DFT results

| Formula | Case | Method | Remark | Adsorption energy with surface reaction, referenced to the gas-phase molecule (exothermic negative) [eV] |
|---|---|---|---|---|
| CF2/m-HfO2(001) (clean surface) | coverage 0.95 per nm², reacted: split into CF (on Hf and O) and F (on Hf), 1 C-F bond opened | ωB97M-V//r²SCAN+rVV10 | not checked against measurements; the surface is metastable, as it has a lower form | -4.47 |
| Zr(NMe2)4 adsorbed on hydroxylated wurtzite ZnO(10-10), with 3.0 terminal OH, 3.0 bridging OH and 3.0 H2O per nm² | coverage 0.75 per nm², reacted: ZrC8H25N4 (with H from the surface, on O), 1 C-H bond opened and 1 N-H bond formed | HSE06-D3//r²SCAN+rVV10 | not checked against measurements; other products may be lower | -2.21 |
| Cu(111) with adsorbed Co2(CO)8 and no other surface species or termination layer | coverage 1.14 per nm², reacted: split into 2 × CoC4O4 (on Cu), 1 Co-Co bond opened | r²SCAN+rVV10 | this method missed its lab check; other products may be lower | -3.26 |
| Ru(0001) with adsorbed Mo(C6H6)2 and no other surface species or termination layer | coverage 0.99 per nm², reacted: split into MoC12H10 (on Ru) and 2 × H (on Ru), 2 Mo-C and 2 C-H bonds opened | vdW-DF2 | the same calculation in r2SCAN+rVV10 missed its lab check; other products may be lower | -0.97 |
| SiMeCl3 adsorbed on bare CoSi2(111), ending in a Si-Co-Si trilayer | coverage 0.91 per nm², reacted: split into SiCH3Cl2 (on Co and Si) and Cl (on Co and Si), 1 Si-Cl bond opened | vdW-DF2 | not checked against measurements; other products may be lower | -0.53 |
| B2H6 adsorbate on a bare germanium (100) substrate, p(2×2) buckled-dimer surface | coverage 0.78 per nm², reacted: 1 of its B on 1 Ge, 1 of its H on 1 Ge, rearranged, and in the adsorbate 1 B-H bond opened | HSE06-D3//r²SCAN+rVV10 | the same calculation in r2SCAN+rVV10 missed its lab check; other products may be lower | -0.72 |
| Hf(MeCp)2Me(OMe) adsorbed on bare W(110) | coverage 0.67 per nm², reacted: split into HfC13H17O (on W) and CH3 (on W), 1 Hf-C bond opened | rev-vdW-DF2 | the same calculation in r2SCAN+rVV10 missed its lab check; other products may be lower | -2.59 |
| HCl adsorbed on AlN(0001), with OH on three in four of the top Al atoms and H2O on the rest | coverage 1.00 per nm², reacted: split into Cl (unbound) and H (on O), 1 Cl-H bond opened | HSE06-D3//r²SCAN+rVV10 | not checked against measurements; the slab has an unscreened polarization field; the surface is metastable, as it has a lower form; other products may be lower | -0.99 |
| TaF5 on the bare (001) surface of TiSi2 in the C54 structure | coverage 0.64 per nm², reacted: split into TaF4 (on Si and Ti) and F (on Ti), 1 Ta-F bond opened | r²SCAN+rVV10 | not checked against measurements; the thin slab distorts; counts from the monomer, though the vapour can be largely dimers; the surface is metastable, as it has a lower form; other products may be lower | -3.71 |
| XeF2 adsorbed on TiN(111), with a full layer of O in the places of the next N | coverage 1.08 per nm², reacted: split into Xe (unbound) and 2 × F (on Ti), 2 Xe-F bonds opened | rev-vdW-DF2 | not checked against measurements; an idealized termination; other products may be lower | -6.49 |
| H2O2 on free-standing monolayer MoS2 with 1/16 of the top-layer S atoms removed | coverage 0.72 per nm², reacted: split into O (on Mo) and OH2 (unbound), 1 O-O and 1 O-H bonds opened and 1 O-H bond formed | HSE06-D3//r²SCAN+rVV10 | not checked against measurements; other products may be lower | -5.55 |
| atomic F adsorbed on α-cristobalite SiO2(101) with 4.9 Si-H per nm² | coverage 0.61 per nm², reacted: on 1 Si, H came loose from the slab, and in the surface 1 Si-H bond opened | r²SCAN+rVV10 | not checked against measurements; other products may be lower | -2.95 |